formula & system & functional & result \\
\hline
one Rh atom filling a single Pt vacancy 1.0 Å beneath the Si-terminated (011) facet of PtSi & axes b < a < c & rev-vdW-DF2 & signed vertical distance of Rh above the clean slab's top atoms -0.98 Å; displacement Δr of Rh from its nominal lattice site 0.03 Å; closest rhodium–silicon contact distance 2.31 Å; Bader charge on Rh -0.83 e; largest shift in a host atom's position 0.09 Å \\
Rh in place of one Co atom 0.1 Å below the Co/Si-terminated CoSi(100) surface & - & rev-vdW-DF2 & signed vertical distance of Rh above the clean slab's top atoms 0.12 Å; displacement Δr of Rh from its nominal lattice site 0.18 Å; closest rhodium–silicon contact distance 2.38 Å; closest rhodium–cobalt contact distance 2.74 Å; Bader charge on Rh -0.90 e; largest shift in a host atom's position 0.10 Å \\
substitutional rhodium impurity on a host site 0.8 Å below the stepped (101̄5) face of ruthenium & - & rev-vdW-DF2 & signed vertical distance of Rh above the clean slab's top atoms -0.70 Å; displacement Δr of Rh from its nominal lattice site 0.06 Å; closest rhodium–ruthenium contact distance 2.63 Å; Bader charge on Rh -0.21 e; largest shift in a host atom's position 0.02 Å \\